Calculated properties

gaseous Al(NEt2), name: (diethylamido)aluminium
functional: ωB97M-V//ωB97X-D3(BJ)
energy change on structural relaxation of the cation after vertical ionization: -0.21 eV

gaseous Mo(CO)3(PF3), name: tricarbonyl(trifluorophosphine)molybdenum
functional: ωB97M-V//ωB97X-D3(BJ)
energy change on structural relaxation of the cation after vertical ionization: -0.48 eV
energy change on structural relaxation of the anion after vertical electron attachment: -0.27 eV

gaseous TiCl(NMe2)2, name: chlorobis(dimethylamido)titanium
functional: ωB97M-V//ωB97X-D3(BJ)
energy change on structural relaxation of the cation after vertical ionization: -0.24 eV

gaseous PH2(NCO), name: (isocyanato)phosphine
functional: ωB97M-V//ωB97X-D3(BJ)
energy change on structural relaxation of the cation after vertical ionization: -0.60 eV

gaseous MoCl3, name: molybdenum trichloride
functional: ωB97M-V//ωB97X-D3(BJ)
energy change on structural relaxation of the cation after vertical ionization: -0.23 eV
energy change on structural relaxation of the anion after vertical electron attachment: -0.75 eV

gaseous Sn(nBu)Cl2, name: butyldichlorotin
functional: ωB97M-V//ωB97X-D3(BJ)
energy change on structural relaxation of the cation after vertical ionization: -1.15 eV
energy change on structural relaxation of the anion after vertical electron attachment: -0.69 eV

gaseous Al(C5Me5)Me, name: methyl(pentamethylcyclopentadienyl)aluminium
functional: ωB97M-V//ωB97X-D3(BJ)
energy change on structural relaxation of the cation after vertical ionization: -1.02 eV
ΔE for anion relaxation from the neutral geometry to a rearranged structure: -0.55 eV

gaseous GeMe2(tBu), name: (tert-butyl)dimethylgermanium
functional: ωB97M-V//ωB97X-D3(BJ)
energy change on structural relaxation of the cation after vertical ionization: -0.94 eV
energy change on structural relaxation of the anion after vertical electron attachment: -0.64 eV

gaseous MoFCl2, name: dichlorofluoromolybdenum
functional: ωB97M-V//ωB97X-D3(BJ)
energy change on structural relaxation of the cation after vertical ionization: -0.32 eV
energy change on structural relaxation of the anion after vertical electron attachment: -0.68 eV

gaseous SnH3(SH), name: trihydrido(sulfanyl)tin
functional: ωB97M-V//ωB97X-D3(BJ)
energy change on structural relaxation of the cation after vertical ionization: -0.33 eV

gaseous BMe(NMe2), name: (dimethylamido)(methyl)boron
functional: ωB97M-V//ωB97X-D3(BJ)
energy change on structural relaxation of the cation after vertical ionization: -1.32 eV

gaseous NiS, name: nickel monosulfide
functional: ωB97M-V//ωB97X-D3(BJ)
energy change on structural relaxation of the cation after vertical ionization: -0.03 eV